At the PBEsol ΔSCF on r²SCAN+rVV10 geometries level, a surface Ti atom (bonded to 5 O, and to O of the adsorbate; 1.5 Å below the adsorbate-free surface's top heavy atom) beside the adsorbed product of the step O-TiBr3* + H2O → O-TiBr2(OH)* + HBr (earlier: TiBr4 binds at O-H and loses Br as HBr) on hydroxylated anatase TiO2(001) slab with 4.7 terminally bound OH per nm² of surface (surface coverage 0.78 nm⁻²) (remark: its lab check passed, but had no case like this; the real surface's full reconstruction is left out; the product may have lower forms; less sure, as electrons probably drifted into a level that the hole pulls down; less sure for a transition metal in a compound) shows a Ti 2p3/2 chemical shift referenced to the substrate's own Ti 2p3/2 line of 0.06 eV.